At the SevenNet-l3i5 (machine-learned potential) level, Ir$_7$NiSn$_4$ (#12) shows a cell volume per atom of 16.3 Å^3/atom.
At the SevenNet-0 (machine-learned potential) level, a neutral vacant Ge site (Va$_\text{Ge}$) (site 3 of 7) in Ge$_7$Si$_7$C$_2$ (#8) (32-atom cell, from the pure elements) (remark: doubtful: a label or description may not fit the structure that was computed) shows a defect formation energy of 1.05 eV.
According to HSE06 hybrid DFT, a neutral vacant S site (Va$_\text{S}$) (next to 2 Al and 1 Ga) in a sheet of GaAlS$_3$ (20-atom cell) has a computed largest gap near E$_F$ of 2.563 eV and a computed electronic gap between occupied and empty levels of 2.563 eV.
At the r2SCAN meta-GGA level, the (001) surface of Au3InSbBi (P21/m) (8.8 Å film) shows an electron work function of 4.37 eV.
At the DFT (PBEsol) level, the (100) surface of Hf2ZrNi (Pnma) (8.8 Å film) shows an electron work function of 3.64 eV.
At the MACE-MPA-0 (machine-learned potential) level, Pb substituting for In in AgInSe2 (R-3m) (1 in 7) shows a substitution energy E$_{sub}$ of 0.33 eV.
At the r2SCAN meta-GGA level, a Ca atom occupying a Mg lattice site (Ca$_\text{Mg}$) (11-fold site) in BaMg$_6$Ag$_4$ (#187) (1 in 18) shows a DOS within ~0.4 eV of E$_F$ of 0.511 states/eV per atom.
At the RS-DDH level, a neutral vacant P site (Va$_\text{P}$) (site 1 of 4) in In$_2$GaP$_2$As (#8) (36-atom cell) shows a largest atomic spin magnetic moment of 0.148 μB.